Computed values

InGaZnO₄, recoil event initiated on the oxygen sublattice, layered, Ga/Zn-ordered structure, axes b < a < c, bonded to 2 Ga and 2 Zn, 182-atom cell at 0 K, kicked about 3° off [010], 33° from pointing at a bonded neighbour, on a line that passes 0.2 Å from the O atom 3.3 Å ahead | r2SCAN molecular dynamics (remark: not checked against measurements) | stored energy of the relaxed damage for a recoil energy of 17.2 eV: 5.80 eV
SiC [P6₃mc, hexagonal], recoil event initiated on the carbon sublattice, 4H polytype, on one of the polytype's inequivalent sites, bonded to 4 Si, 192-atom cell at 0 K, kicked along [0.01 0.04 -0.05 1], 69° from pointing at a bonded neighbour, on a line that passes 0.1 Å from the Si atom 3.1 Å ahead, one trajectory after a recoil of 67.5 eV | r²SCAN (remark: not checked against measurements) | stored energy E_stored of the displacement damage after structural relaxation: 5.96 eV